DFT results

triclinic CoNi3Pt4 (P1)
functional: HSE06
remark: doubtful: it includes the strain energy of another functional's geometry
ΔE_mix vs. C2/m NiPt and C2/m CoPt: -17.37 meV per atom

rhombohedral LiLa2FeO6 (R-3), neutral missing Fe atom, 40-atom cell, from the pure elements
functional: r²SCAN
remark: not the ground state
formation energy E_f: 10.64 eV

Cd3Hg4STe6 (Cm)
functional: PBEsol
Voigt–Reuss–Hill shear modulus: 14.15 GPa
Hill-averaged Young's modulus: 38.29 GPa
polycrystalline Poisson's ratio ν (Hill average): 0.353

hexagonal La2PtSe (P6_3/mmc)
functional: HSE06
DOS near EF (about ±0.4 eV): 0.488 states/eV per atom

Sc5TiRu6 (Cmmm), neutral Ru vacancy (next to 6 Ru, 6 Sc and 2 Ti), 36-atom cell
functional: PBEsol
DOS near EF (about ±0.4 eV): 0.775 states/eV per atom

monoclinic Cd3S2Se(010) (Cc), 10.9 Å film
functional: HSE06
theoretical minimum vertical band gap: 2.274 eV

triclinic ordered Cd0.125Zn0.875Se0.125Te0.875 (P1)
functional: r²SCAN
a-axis lattice constant: 4.309 Å
b: 8.319 Å
cell length c: 13.43 Å

ramsdellite titanium(IV) oxide (Pnma), substitutional Na impurity at the Ti site, 1 in 8
functional: PBEsol
substitution energy E_sub: 10.35 eV

monoclinic Mg8Rh2Au(001) (C2/m), 6.2 Å film
functional: HSE06
DOS near EF (about ±0.2 eV): 0.360 states/eV per atom

cubic elemental iron(001) (Fm-3m), 10.2 Å film
functional: r²SCAN
remark: doubtful: it includes the strain energy of another functional's geometry
surface energy γ: 1.19 J m-2
experiment: Fe (Im-3m): mean surface energy = 2.1 J/m² (generally measured just below the melting point)

Mg2Pt9Sb (P4/mmm)
functional: PBEsol
DOS near EF (about ±0.4 eV): 0.600 states/eV per atom

hexagonal Mg15Co (P-6m2)
functional: r²SCAN
remark: doubtful: the run may have ended in a false, metastable or unconverged electronic or spin state
DOS near EF (about ±0.4 eV): 0.405 states/eV per atom
spin polarization near EF: -19.59 %
highest spin moment of any atom: 1.822 μ_B